| formula | space group | case | theory | remark | isotropic ²⁰⁹Bi hyperfine coupling a [MHz] | b for ²⁰⁹Bi (A∥ = a + 2b) [MHz] |
|---|---|---|---|---|---|---|
| zinc oxide | - | bismuth at the zinc position, charge +2, spin 1/2, about C3v symmetry, nucleus: Bi with 4 O at 2.10 to 2.11 Å, part of the defect, 2.1 Å from the atom with the most spin | HSE06 hybrid DFT | the isotropic part lacks core polarization | 19480 | 12.3 |
| diamond-cubic Ge | Fd-3m | Bi on Ge's site next to a vacancy of Ge, at the measured lattice, charge -2, spin 1/2, about Cs symmetry, nucleus: Bi with 4 Ge at 2.73 to 3.20 Å, part of the defect, 3.29 Å from the atom with the most spin | DD-PBE0 on HSE06 geometries | probably depends on the cell's size; sensitive to the k-mesh; the isotropic part lacks core polarization | -25.9 | 0.65 |
| silicon | - | pair made of bismuth on a lattice site and gold on a lattice site, charge -1, spin 1/2, about C1 symmetry, nucleus: Bi with 3 Si at 2.62 Å and 1 Au at 2.78 Å, part of the defect, 3.81 Å from the atom with the most spin | PBEsol on HSE06 geometries | the isotropic part lacks core polarization | -98.6 | -4.63 |